HSE06+D3 run on monoclinic Sb6SeTe8 [C2/m], two-dimensional crystal, thickness 1 layer finished: average distance from each atom to its closest neighbor = 2.984 Å, thickness t measured between outermost atomic centres = 7.316 Å, cell length a = 4.210 Å, b = 21.94 Å